Simulation summary

rutile cell of 8 TiO2 formula units in which zirconium replaces 1 of the titanium atoms, +2% biaxially strained (110) film, Cm structure by r2SCAN+rVV10 (remark: not checked against measurements; for one orientation of the dopants; its symmetry isn't settled) → strain energy relative to the unstrained cell 31.3 meV per formula unit, ⟨σ∥⟩ (tension positive) 7.2 GPa
monoclinic ZrO2, space group P21/c, doped with lanthanum (6.25% of cation sites) and containing 1.56% compensating oxygen vacancies, -3% biaxial strain relative to the polar phase's (001) plane, lowest-energy orientation for this phase, one Zr30La2O63 SQS cell by r2SCAN+rVV10 (remark: not checked against measurements) → smallest of the three pseudocubic lattice parameters 4.934 Å, pseudocubic lattice parameter bpc, with apc ≤ bpc ≤ cpc 5.141 Å, largest of the three pseudocubic cell lengths 5.409 Å
diamond cubic Si (Fd-3m, #227), nitrogen–oxygen complex (N_{i}–O_{i}), charge +1, Cs symmetry, local vibrational mode: the 2nd highest of 6 by RPBE at r2SCAN's lattice → ω_harm (64-site cell, 1 k-point) 792 cm^-1
TiN (Fm-3m, #225), one-dimensional strain normal to (100), laterally clamped by DFT-PBEsol (remark: past the first instability in r2SCAN) → tensile stress (true) at 9% extension 34.3 GPa, tensile stress (true) at 12% extension 37.8 GPa, tensile stress (true) at 15% extension 38.7 GPa, tensile stress (true) at 18% extension 38.0 GPa, tensile stress (true) at 21% extension 36.4 GPa
gas-phase oxidative-addition pathway from RhCl(PF3) + NH3 to RhH(NH2)Cl(PF3) by CCSD(T)//ωB97X-D3(BJ) (remark: the same calculation in ωB97M-V missed its lab check on activation energies; its basis overbinds saddles with such heavy atoms, so the barrier is probably too low) → ΔH‡ (298 K, singlet path, vs. separated reactants) -21.9 kJ/mol
4H-SiC, carbon–hydrogen complex (C_{Si}–H_{i}), 4H polytype, charge -1, on the Si site with 4 C at 1.88 to 1.89 Å, atom: Si with 4 C at 1.78 to 1.92 Å, 2.6 Å from the defect by r2SCAN ΔSCF (remark: such values missed their lab check; the frozen core may make Si's shifts 10 to 20% too large) → Si 2p XPS chemical shift vs. the equivalent site in the defect-free crystal -0.96 eV, ΔEB(Si 2p) relative to the perfect-crystal Si site average -0.95 eV, initial-state component of the silicon 2p XPS chemical shift, referenced to the same crystallographic site in the defect-free host -0.94 eV, screening contribution to the Si 2p binding-energy shift with respect to the corresponding site in the pristine crystal -0.02 eV
Al–amidinate bond cleavage on Al/Ni-terminated NiAl(110) (Al(iPr-amd)Cl2* → AlCl2* + iPr-amd*), iPr-amd: N,N'-diisopropylacetamidinate by harmonic transition-state theory on RPBE//rev-vdW-DF2 (remark: the reactant is unbound in this method, so this means little) → 200 °C forward rate constant, log10(k/s⁻¹) 6.5, 300 °C forward rate constant, log10(k/s⁻¹) 7.6, 400 °C forward rate constant, log10(k/s⁻¹) 8.4
tetragonal (P42/nmc) Hf0.5Zr0.5O2 with Al on 3.12% of the cation sites, Ga on 3.12% of the cation sites and compensating vacancies on 1.56% of the O sites, stress-free, one quasi-random Hf15Zr15AlGaO63 cell by DFT (LDA) (remark: not checked against measurements) → smallest of the three pseudocubic lattice parameters 5.005 Å, pseudocubic lattice parameter bpc, with apc ≤ bpc ≤ cpc 5.007 Å, largest of the three pseudocubic cell lengths 5.095 Å